First-principles data

Calculations on tetragonal Ba2RuZnN (No. 123) with HSE06 yield an elastic tensor component C33 of 283.7 GPa, an elastic tensor component C44 of 20.74 GPa, a Poisson's ratio (Voigt–Reuss–Hill average) of 0.276, a longitudinal sound speed in the polycrystalline material of 4.077 km/s, an isotropic aggregate VS of 2.267 km/s and a Debye temperature derived from elastic moduli of 256.6 K.

Calculations on tetragonal Ti2Ru2CoCuAl2 (No. 115) with r2SCAN yield an elastic tensor component C33 of 292.3 GPa, an elastic tensor component C44 of 121.1 GPa, a Poisson's ratio (Voigt–Reuss–Hill average) of 0.288, a longitudinal sound speed in the polycrystalline material of 6.689 km/s, an isotropic aggregate VS of 3.650 km/s and a Debye temperature derived from elastic moduli of 511.3 K.

Calculations on tetragonal TaIr3Al2 (No. 123) with PBEsol yield an elastic tensor component C33 of 410.1 GPa, an elastic tensor component C44 of 161.6 GPa, a Poisson's ratio (Voigt–Reuss–Hill average) of 0.274, a longitudinal sound speed in the polycrystalline material of 5.352 km/s, an isotropic aggregate VS of 2.985 km/s and a Debye temperature derived from elastic moduli of 409.3 K.

With PBEsol, we obtain for InAlO3 (R3c) an elastic tensor component C33 of 250.6 GPa, an elastic tensor component C44 of 93.67 GPa, a max. Γ phonon freq. (computed cell) of 676.3 cm^-1, a Poisson's ratio (Voigt–Reuss–Hill average) of 0.263, a longitudinal sound speed in the polycrystalline material of 7.166 km/s and an isotropic aggregate VS of 4.062 km/s.

With r2SCAN, we obtain for tetragonal Zr2MoGe2 (No. 127) (with the lattice vectors of Ti2MoGe2) an elastic tensor component C33 of 397.9 GPa, an elastic tensor component C44 of 195.6 GPa, a Poisson's ratio (Voigt–Reuss–Hill average) of 0.271, a longitudinal sound speed in the polycrystalline material of 7.242 km/s, an isotropic aggregate VS of 4.059 km/s and a Debye temperature derived from elastic moduli of 538.8 K.

Calculations on RbAlAsH (P63mc) with PBEsol yield an elastic tensor component C33 of 50.96 GPa, an elastic tensor component C44 of 22.46 GPa, a Poisson's ratio (Voigt–Reuss–Hill average) of 0.234, a longitudinal sound speed in the polycrystalline material of 4.424 km/s, an isotropic aggregate VS of 2.606 km/s and a Debye temperature derived from elastic moduli of 302.8 K.

With PBEsol, we obtain for tetragonal HfAu4 (No. 87) an elastic tensor component C33 of 211.1 GPa, an elastic tensor component C44 of 76.22 GPa, a Poisson's ratio (Voigt–Reuss–Hill average) of 0.376, a longitudinal sound speed in the polycrystalline material of 3.607 km/s, an isotropic aggregate VS of 1.608 km/s and a Debye temperature derived from elastic moduli of 208.5 K.

Measurements on CaWO4 (I41/a) find a C33 of 128 GPa (single crystal, 293 K), a C44 of 34 GPa (single crystal, 293 K), a Poisson's ratio of 0.293 (tetragonal, 295 K, Hill average of measured adiabatic single-crystal elastic constants), a longitudinal speed of sound of 4.553 km/s (tetragonal, 295 K, Hill average of single-crystal elastic constants), a transverse speed of sound of 2.466 km/s (tetragonal, 293 K, Hill average of measured adiabatic single-crystal elastic constants) and a Debye temperature of 349.5 K (tetragonal, 293 K, from elastic constants, Hill average of single-crystal elastic constants). With PBEsol, we obtain for scheelite-type calcium tungstate an elastic tensor component C33 of 128.7 GPa, an elastic tensor component C44 of 27.97 GPa, a Poisson's ratio (Voigt–Reuss–Hill average) of 0.342, a longitudinal sound speed in the polycrystalline material of 4.395 km/s, an isotropic aggregate VS of 2.151 km/s and a Debye temperature derived from elastic moduli of 307.2 K.